| formula | symmetry | theory | result |
|---|---|---|---|
| YHAt2 | P63/mmc | r2SCAN+rVV10 | NN Y–H separation 2.34 Å; NN Y–At separation 3.21 Å |
| Ca-Cu-Zn-Al compound CaCu2ZnAl | Imm2 | DFT (r2SCAN) | NN Cu–Al separation 2.43 Å; NN Cu–Zn separation 2.45 Å; NN Ca–Cu separation 3.07 Å |
| palladium bismuth arsenide (Pd8Bi2As) | C2/m | DFT (r2SCAN) | NN Pd–As separation 2.43 Å; NN Pd–Bi separation 2.70 Å |
| NaAgF3 | P21/c | DFT (r2SCAN) | NN Ag–F separation 2.06 Å; NN Na–F separation 2.26 Å |
| Ca-Ag-Au compound CaAg2Au | Cmcm | DFT (r2SCAN) | minimum Ag–Ag interatomic distance 2.77 Å; NN Ag–Au separation 2.80 Å; NN Ca–Au separation 3.00 Å |
| yttrium copper telluride (Y3CuTe2) | C2/m | r2SCAN+rVV10 | NN Y–Cu separation 2.84 Å; NN Y–Te separation 3.02 Å |
| cesium barium plutonium oxide (CsBa2PuO6) | P21/c | DFT (r2SCAN) | NN Pu–O separation 1.99 Å; NN Ba–O separation 2.64 Å; NN Cs–O separation 2.81 Å |
| lithium platinum oxide (Li6Pt2O7) | P-1 | DFT (r2SCAN) | NN Li–O separation 1.91 Å; NN Pt–O separation 2.00 Å |
| scandium monotelluride | P4/nmm | r2SCAN+rVV10 | NN Sc–Te separation 2.91 Å |
| V-Ag compound V3Ag | Cmmm | DFT (r2SCAN) | minimum V–V interatomic distance 2.53 Å; minimum Ag–Ag interatomic distance 2.64 Å |
| Cs2UO2(P2O7) | Pmmn | DFT (r2SCAN) | NN P–O separation 1.48 Å; NN U–O separation 1.79 Å; NN Cs–O separation 3.04 Å |
| Ti4Mo2Si3C3 | C2/c | DFT (r2SCAN) | NN Mo–C separation 2.07 Å; NN Ti–C separation 2.10 Å; NN Mo–Si separation 2.58 Å |